According to r²SCAN, substitutional P on the S site in Mg6 S1 Se5 (C2/m, No. 12) (1/4 substitution) has a lattice constant a of 6.682 Å, a lattice constant b of 11.49 Å, a lattice constant c of 6.651 Å, a mean distance from the doped site to its 6 nearest neighbours of 2.639 Å and a change in volume per atom of 0.364 %.
According to GGA-PBEsol, substitutional Cd on the Tl site in In1 K2 O4 Tl1 (P2/m, No. 10) (1/6 substitution) has a substitution energy of 0.6 eV.
According to r²SCAN, a neutral N interstitial in Al3 Ga1 In2 N6 (Pm, No. 6) (relative to the pure elements, supercell of 24 atoms) has a formation energy of 3.6 eV.
At the HSE06+D3(BJ) level, a sheet of TaSnS4 (P21/m) (2 layers) shows a calculated band gap of 0.0 eV.
According to PET-OMat-S (machine-learned potential), substitutional Au on the Cu site (next to 6 Cu and 6 Ir) in Cu4 Ir3 Pt1 (C2/m, No. 12) (1/16 substitution) has a substitution energy of 0.2 eV.
At the GGA-PBEsol level, Ca2 In2 N1 Sr2(110) surface (I4$_1$/amd, No. 141) (7.3 Å thick film) shows a surface energy of 0.8 J/m2.
At the PET-OMat-S (machine-learned potential) level, a neutral vacant Pd site in F4 Pb1 Pd1 (I4/mcm, No. 140) (relative to the pure elements, supercell of 24 atoms) shows a formation energy of 1.0 eV.
At the DFT-LDA level, the neutral H interstitial in Se1 Te3 W2 (P-3m1, No. 164) (relative to the pure elements, supercell of 48 atoms) (remark: doubtful: it includes the strain energy of another functional's geometry) shows a formation energy of 0.4 eV.
At the DFT-LDA level, the (100) surface of Cd5S2Se3 (C2) (4.7 Å film) shows an ionization potential of 5.9 eV.
At the PBEsol+DMFT level, B2 ZrCo (Pm-3m) (remark: not the ground state) shows a largest lasting moment of a d shell in the paramagnet of 0.583 μB, a largest instantaneous moment of a d shell of 1.528 μB and a mass enhancement of the quasiparticles of 1.860.
At the EV93 level, a neutral vacant Pt site (site 1 of 3) in Cu1 La4 Pt3 (Pmm2, No. 25) (32 atoms per supercell) shows a density of states within about 0.4 eV of the Fermi level of 0.858 states/eV per atom.
According to optB88-vdW, a (100) slab of Ga1 Pt2 Sc2 (thickness ≈ 8 Å, indices referred to the ordered cell, Al substituted for the outermost Ga) has a work function of 4.5 eV.